compound & system & method & remark & result \\
\hline
CNH(ads) → CN(ads) + H(ads) on the Ru(0001) surface & - & rev-vdW-DF2 & not checked against measurements & surface reaction energy ΔE, each adsorbate in its own cell -0.20 eV \\
fluorinated wurtzite ZnO(0001), with 5.6 bridging F per nm² & etch step *ZnF2 + *O + HF(g) + H2O(g) → *ZnF2-F + *O-H + H2O(g) (HF splitting its H-F bond over ZnF2 and O, with H2O as the proton's relay), 1.08 nm² cell & HSE06-D3(BJ)//r²SCAN+rVV10 & not checked against measurements; other bonds change too; the polar slab has an unscreened field; the product isn't quite the equation's & overall reaction energy, separated reactants to separated products -0.74 eV; reaction energy with products still adsorbed, relative to the separated reactants -1.79 eV; E_des(product) 1.06 eV \\
amorphous Al2O3 surface bearing 7.2 OH groups per nm² & reaction O-H* + AlMe2(OiPr) → O-AlMe(OiPr)* + CH4 (AlMe2(OiPr) = isopropoxodimethylaluminium) at a full inhibitor layer of aniline (bound by aniline + OH* → C6H6N* + H2O; 4.5 per nm²), less one molecule per cell,, in-plane cell area 1.11 nm² & optB88-vdW//r²SCAN+rVV10 & not checked against measurements; one patch of a glass that a learned potential made; other bonds change too; the slab has a lower form & E(adsorbed products) − E(separated reactants) -1.36 eV; overall reaction energy, separated reactants to separated products -2.39 eV \\
CF3CO* dissociation into CF3* and CO* on O-precovered Rh(111) (6.0 O/nm²) & slab cell with a surface area of 1.01 nm² & optB88-vdW//rev-vdW-DF2 & not checked against measurements & surface reaction energy ΔE, each adsorbate in its own cell -0.95 eV \\
TaI5(a) → TaI4(a) + I(a) on the Si-terminated (10-12) face of TaSi2 & - & optB88-vdW//rev-vdW-DF2 & this method puts whole depositions too far uphill; the surface itself rearranges & surface reaction energy ΔE, each adsorbate in its own cell -1.29 eV \\
Cu2O(100) model of the Cu native oxide, with 5.6 bridging OH sites per nm² & reaction Hf(NMe2)4 → Hf(NMe2)3* + NMe2* (Hf(NMe2)4 = tetrakis(dimethylamido)hafnium) at a full inhibitor layer of bis(dimethylamino)dimethylsilane (bound by SiMe2(NMe2)2 + H* → SiC4H12N* + C2H7N; 1.4 per nm²), in-plane cell area 1.43 nm² & r²SCAN+rVV10 & not checked against measurements; in the adsorbed product the ligand only bridges to the surface & E(adsorbed products) − E(separated reactants) 0.65 eV \\
Mo(NH2)(HF)F* → Mo(NH2)F* + HF* on the Mo/N-terminated β-Mo2N(001) surface & - & RPBE//rev-vdW-DF2 & this method puts whole depositions too far uphill & surface reaction energy ΔE, each adsorbate in its own cell 0.09 eV \\
conversion of adsorbed N(CH3)2 and adsorbed oxygen into adsorbed CH3NCH2 and adsorbed OH on W(110) & - & RPBE//rev-vdW-DF2 & not checked against measurements & surface reaction energy ΔE, each adsorbate in its own cell 0.44 eV \\
amorphous HfO2 surface bearing 6.7 OH groups per nm² & reaction [C4H9S]* + HfCp2Cl2 → Cl* + [C4H9S]Hf(C5H5)2Cl (HfCp2Cl2 = dichlorobis(cyclopentadienyl)hafnium) at a full inhibitor layer of butanethiol (bound by BuSH + OH* → C4H9S* + H2O; 3.3 per nm²), less one molecule per cell,, in-plane cell area 1.19 nm² & HSE06-D3(BJ)//r²SCAN+rVV10 & not checked against measurements; one patch of a glass that a learned potential made & overall reaction energy, separated reactants to separated products 0.71 eV \\
CH2CCCH2CHC(ads) → CH2CCCHCHC(ads) + H(ads) on the Ir(211) surface & - & RPBE//rev-vdW-DF2 & not checked against measurements & surface reaction energy ΔE, each adsorbate in its own cell -0.06 eV \\
CH3NH2(ads) → CH2NH2(ads) + H(ads) on the Mo(111) surface & - & RPBE//rev-vdW-DF2 & not checked against measurements & surface reaction energy ΔE, each adsorbate in its own cell 0.02 eV \\
Re(0001) with a terrace Br density of 1.0 per nm² & etch step *ReBr2 + *Br → ReBr3(g) (the Re is an adatom, and takes Br from the terrace), 1.05 nm² slab cell & rev-vdW-DF2//r²SCAN+rVV10 & not checked against measurements; the initial surface has a lower form; the open-shell product is less sure & ΔE to the separated products 6.72 eV \\
organosilicate glass (SiCOH) with one methyl group to three Si (modelled as Si30C10O55H30) & reaction Si-O + HF → Si-F + H-O of one molecule with one Si-O bond, at one 1.63 Å bond picked for a low transition state, with the attacked Si bonded to 4 O, and the leaving O to 2 Si at an angle of 127° to the bond & r²SCAN+rVV10 & this method missed its lab check on reaction energies; the glass is a bond-switching model & E(product) − E(empty glass) − E(free molecule) -0.62 eV \\
the reaction Ta(NH2)I3* → Ta(NH2)I2* + I* on N-terminated ε-TaN(10-11) & - & RPBE//rev-vdW-DF2 & this method puts whole depositions too far uphill & surface reaction energy ΔE, each adsorbate in its own cell -0.78 eV \\
methylated amorphous SiO2 with 2.8 Si-CH3/nm² and 1.4 OH/nm² (model of SiOCH) & reaction Ru(dmbd)(CO)3 → Ru(dmbd)(CO)2* + CO (Ru(dmbd)(CO)3 = tricarbonyl(2,3-dimethylbutadiene)ruthenium) at a full inhibitor layer of (dimethylamino)trimethylsilane (bound by SiMe3(NMe2) + H* → SiC3H9* + C2H7N; 0.7 per nm²), in-plane cell area 1.45 nm² & HSE06-D3(BJ)//r²SCAN+rVV10 & not checked against measurements; a product has no bond to the surface, and might desorb; one patch of a glass that a learned potential made; the slab may have a lower form & E(adsorbed products) − E(separated reactants) 0.99 eV; overall reaction energy, separated reactants to separated products 1.18 eV \\
the reaction SiClI3* → SiClI2* + I* on Si-terminated C54-TiSi2(111) & - & rev-vdW-DF2 & not checked against measurements & surface reaction energy ΔE, each adsorbate in its own cell -1.23 eV \\
TiN(100) (clean surface) & reaction [C4H9S]* + WF6 → F* + [C4H9S]WF5 at a full inhibitor layer of butanethiol (bound by BuSH → C4H9S* + ½ H2; 5.6 per nm²), in-plane cell area 1.78 nm² & rev-vdW-DF2//r²SCAN+rVV10 & not checked against measurements; in the adsorbed product the ligand only bridges to the surface; other bonds change too; the reference layer relaxed to a lower form & E(adsorbed products) − E(separated reactants) 1.03 eV \\
reaction cyclo[C(CH)CHCHCHCH]* → cyclo[CCHCHCHCH]* + CH* on Ni-terminated δ-Ni2Si(100) (axes b < a < c) & - & r²SCAN+rVV10//rev-vdW-DF2 & not checked against measurements & surface reaction energy ΔE, each adsorbate in its own cell 0.86 eV \\
clean Si(001)-(2×1) surface, εxx = εyy = +3.0% & reaction Pb (adatom) + Si (top layer) → Pb (top layer) + Si (adatom) (an adatom's exchange into the top layer), in-plane supercell area 2.51 nm² & rev-vdW-DF2//r²SCAN+rVV10 & not checked against measurements & E_rxn 0.30 eV \\
Langmuir–Hinshelwood reaction between Si3H8* and Cl* giving SiH3SiH2SiH2* and HCl* on Si-terminated TiSi(210) (axis convention b < c < a) & - & RPBE//rev-vdW-DF2 & not checked against measurements; an adsorbate has partly split & surface reaction energy ΔE, each adsorbate in its own cell 0.89 eV \\
Ir(CH2CHCH2)(CO) dissociation into Ir(CH2CHCH2) and CO on the Si-terminated (011) surface of IrSi (lattice axes b < a < c) & - & r²SCAN+rVV10//rev-vdW-DF2 & this method puts whole depositions too far uphill & surface reaction energy ΔE, each adsorbate in its own cell 0.27 eV \\
amorphous SiBCN (hydrogen content 8 at.%, cell composition Si28B24N54C8H10) & reaction B-N + HF → B-F + H-N of one molecule with one B-N bond, at a representative 1.46 Å B–N bond, with the attacked B coordinated by 3 N, and the leaving N by 1 B and 2 Si at 81° and 83° to that bond & r²SCAN on r²SCAN+rVV10 geometries & the same calculation in r2SCAN+rVV10 missed its lab check on reaction energies; the glass is a bond-switching model; other bonds change too; this glass's gap and easiest reactions may be those of defects & E(product) − E(empty glass) − E(free molecule) -0.91 eV \\
β-Si3N4(0001) substrate with reactive-site densities of 6.0 NH2/nm² and 6.0 NH/nm² & reaction N-H* + Si2Cl6 → N-SiCl3* + SiHCl3 (first ligand exchange; SiCl3 = trichlorosilyl), in-plane supercell area 1.50 nm² & HSE06-D3(BJ)//r²SCAN+rVV10 & not checked against measurements & reaction energy ΔE, separated reactants → separated products -1.28 eV; energy change from separated reactants to products still adsorbed on the surface -1.90 eV; energy required to desorb the gaseous product 0.62 eV \\
the reaction C2H5* → CH3CH* + H* on Al/Ni-terminated NiAl(110) & - & RPBE//rev-vdW-DF2 & not checked against measurements & surface reaction energy ΔE, each adsorbate in its own cell 0.62 eV \\
the reaction SiI3OCH(CH2N(CH3)2)(CH3)* → dmap* + SiI3* on Si-terminated NiSi2(111) & dmap: 1-dimethylamino-2-propoxide & optB88-vdW//rev-vdW-DF2 & not checked against measurements & surface reaction energy ΔE, each adsorbate in its own cell -1.01 eV \\
AlBrI(a) → AlI(a) + Br(a) on the Al-terminated (110) face of Al3Ti & - & rev-vdW-DF2 & this method puts whole depositions too far uphill & surface reaction energy ΔE, each adsorbate in its own cell 0.36 eV \\
organosilicate glass (SiCOH) with CH2 as a quarter of its bridges (modelled as Si32C16O48H32) & reaction Si-O + H2 → Si-H + H-O of one molecule with one Si-O bond, at one 1.63 Å bond picked for a low transition state, with the attacked Si bonded to 3 O and 1 C, and the leaving O to 2 Si at an angle of 127° to the bond & r²SCAN+rVV10 & this method missed its lab check on reaction energies; the glass is a bond-switching model & E(product) − E(empty glass) − E(free molecule) 1.68 eV \\
Si(100)-(2×1), with one H on each dimer atom & reaction Si2H6 → SiH2(SiH3)* + H* (opening one of the surface's Si-Si bonds), 1.18 nm² cell & ωB97M-V//r²SCAN+rVV10 with a CCSD(T) cluster correction & not checked against measurements & E(adsorbed products) − E(separated reactants) -0.44 eV \\
H-covered Ge(111) with one adatom bound to each topmost Ge & etch step (*Ge)GeF3 + HF(g) → *GeH + GeF4(g) (HF breaking the last Ge-Ge back bond; once the site has reacted with 2 HF), A_cell = 1.25 nm² & RPBE//r²SCAN+rVV10 & not checked against measurements; may include the relief of strain in an etched pit; other bonds change too & relative energy of the adsorbed product state (separated reactants = 0) 0.98 eV \\
reaction star-C4* → CCC* + C* on Co/Si-terminated CoSi(100) & star-C4: three bare carbon atoms around a fourth & optB88-vdW//rev-vdW-DF2 & not checked against measurements; the surface itself rearranges & surface reaction energy ΔE, each adsorbate in its own cell 0.15 eV \\
SiClF2(a) → SiF2(a) + Cl(a) on the Si-terminated (110) face of Mo3Si & - & r²SCAN+rVV10//rev-vdW-DF2 & not checked against measurements & surface reaction energy ΔE, each adsorbate in its own cell 0.37 eV \\
bixbyite In2O3(111) ALD starting surface with 3.4 bridging hydroxyls (OH) per nm² & reaction O-H* + O-GaMe2* → (O)2GaMe* + CH4 (later ligand exchange; following O-H* + GaMe3 → O-GaMe2* + CH4; the grafted Ga is bonded to one O and one OH of the surface), in-plane supercell area 1.78 nm² & HSE06-D3(BJ)//r²SCAN+rVV10 & not checked against measurements; may be largely strain & E_rxn to fully separated products 1.23 eV; E_rxn, adsorbed final state, no desorption 0.98 eV; energy required to desorb the gaseous product 0.25 eV \\